hexagonal GaN, Ca–vacancy defect pair (Ca(Ga)–V(Ga)), net magnetization 1 μB (q = +1), 0 μB (q = 0) / HISS + one-dimensional multiphonon theory with HSE06 coupling (remark: the same atoms are lower as another defect; from an extrapolated curve; depends on where the coupling is taken; such values missed their lab check badly, and real capture can be far faster) / direct multiphonon hole capture cross-section at 300 K, charge state 0 9.2e-16 cm²